SrCaHf2O6 (#121) was studied in DFT (PBEsol), where its CBM effective mass equals 0.81 m_e.
2H-SiC (P63mc) (-1.5% uniaxial strain along [11-20]) was studied in GLLB-SC, where its CBM effective mass equals 0.37 m_e. In experiments on unstrained SiC (alpha, wurtzite, P63mc), the electron mass is 0.6 m_e (300 K).
GeSi3O8 (#42) was studied in DFT (r2SCAN), where its CBM effective mass equals 0.62 m_e.
ScBN2 (#8) (+1% biaxial strain in the (001) plane) was studied in DFT (PBE), where its CBM effective mass equals 0.88 m_e.
A sheet of In2SeS (-1.5% biaxial strain in its plane) was studied in DFT (PBE), where its CBM effective mass equals 0.22 m_e.
Within DFT (PBEsol), K2S (Pnma) is found to have a CBM effective mass of 0.31 m_e.
Pb2SnTiO6 (P4mm) was studied in PBE+rVV10L, where its CBM effective mass equals 0.52 m_e.
Within DFT (PBE), cotunnite HfO2 (Pnma) (at 4.5 GPa) is found to have a CBM effective mass of 0.87 m_e.
Within WC, Ga3Al2P2Sb3 (#8) is found to have a CBM effective mass of 0.09 m_e.
cubic SrF2 was studied in DFT (PBE), where its CBM effective mass equals 0.52 m_e.
2H-WSe2 (P63/mmc) was studied in GLLB-SC, where its CBM effective mass equals 0.46 m_e.
Within AM05, Hf3TiS8 (P-4m2) is found to have a CBM effective mass of 0.17 m_e.